DFT results

Na2CdPbS2Se2 in Fmm2 was studied in HSE06, where its electron effective mass equals 0.25 mₑ.
Within r2SCAN+D3(BJ), CsKScBiSe4 in P2/m (remark: doubtful) is found to have an electron effective mass of 0.40 mₑ.
Within r2SCAN, Au2CdSiS3Te in Cm is found to have an electron effective mass of 0.48 mₑ.
MgAgGaTe3 in Cm was studied in HLE16, where its electron effective mass equals 0.20 mₑ.
BiTeS2 in C2 was studied in HSE06+D3(BJ), where its electron effective mass equals 0.28 mₑ.
Within MGGAC, YPb2BiO6 in C2/m is found to have an electron effective mass of 0.53 mₑ.
Within LDA, Cs2TlInTe2 in Pm (1/1 SL) is found to have an electron effective mass of 0.68 mₑ.
Within HISS+SOC, AlInGa2O4F4 in Amm2 is found to have an electron effective mass of 0.38 mₑ.
SrCu2O4 in I41/a was studied in LDA (remark: doubtful), where its electron effective mass equals 7.92 mₑ.
Within PBEsol+U+SOC, Cd2MnS3 in P63mc (remark: not the ground state) is found to have an electron effective mass of 0.13 mₑ.
Within r2SCAN, InGa2Al3Sb6 in P3m1 is found to have an electron effective mass of 0.06 mₑ.
BaPbHf2O6 in Cm was studied in LDA, where its electron effective mass equals 0.56 mₑ.
Mg4HgO5 in I4/m was studied in PBEsol, where its electron effective mass equals 0.28 mₑ.
AuScS2 in R-3m was studied in PBEsol (remark: doubtful), where its electron effective mass equals 0.38 mₑ.
LiSrP in P4/nmm was studied in LDA (remark: doubtful), where its electron effective mass equals 0.17 mₑ.
Within PBEsol, In2Al5P3As4 in R3m is found to have an electron effective mass of 0.33 mₑ.
Within r2SCAN, Ca2PI in R3m is found to have an electron effective mass of 0.67 mₑ.
ScAl5N6 in P3m1 was studied in M11-L, where its electron effective mass equals 1.23 mₑ.
Within HSE06, ZnAl2SnSb4 in I-42m (remark: doubtful) is found to have an electron effective mass of 0.29 mₑ.
Within r2SCAN, ScGa4AlAs6 in P3m1 (remark: doubtful) is found to have an electron effective mass of 0.93 mₑ.
Ga4NAs2Sb in I-42m was studied in r2SCAN, where its electron effective mass equals 0.05 mₑ.
CuAuZnGeS4 in I-4 was studied in r2SCAN, where its electron effective mass equals 0.13 mₑ.
Within PBEsol, SiGeN2 in Pmn21 (remark: doubtful: two programs disagree under PBEsol) is found to have an electron effective mass of 0.42 mₑ.
Within PBEsol, Al4SnSb2Te in I-42m is found to have an electron effective mass of 0.37 mₑ.